{"compound": "C (carbon)", "space_group": "Fd-3m, no. 227", "system": "substitutional Be dopant next to a substitutional N dopant, +1 charge state, spin-1, near-C_3v symmetry", "method": "HSE06", "N↑ − N↓ summed over all Be atoms [electrons]": 0.22, "N↑ − N↓ summed over all C atoms [electrons]": 1.77, "N↑ − N↓ summed over all N atoms [electrons]": 0.01}
{"compound": "3C-carborundum", "space_group": "F-43m, no. 216", "system": "Be on the Si site, 3C phase, net charge -1, total spin 1/2, approximate point group C3v", "method": "PBEsol on HSE06 geometries", "N↑ − N↓ summed over all Be atoms [electrons]": 0.05, "N↑ − N↓ summed over all C atoms [electrons]": 0.87, "N↑ − N↓ summed over all Si atoms [electrons]": 0.08}